Task: estimate the TPSS result for ordered Ge$_{0.5}$Si$_{0.5}$O$_{2}$ (space group Imm2, orthorhombic).
Answer: electron effective mass 0.63 electron masses

Task: estimate the PBE result for Hf$_{2}$SnSe$_{6}$ (space group Immm, orthorhombic).
Answer: density of states within about 0.2 eV of the Fermi level 0.429 states/eV per atom

Q: What does r2SCAN give for CaCu5-type YNi$_{5}$?
A: The density of states within about 0.2 eV of the Fermi level is 0.725 states/eV per atom, the spin polarisation near the Fermi level is -51.33 % and the largest spin moment on one atom is 0.432 μB.

Task: estimate the PET-OMat-S (machine-learned potential) result for Si$_{6}$C (space group R3m, rhombohedral) (ε_[11-20] = -0.75%, uniaxial).
Answer: energy relative to the unstrained cell 0.492 meV/atom and uniaxial stress, positive in tension -1.140 GPa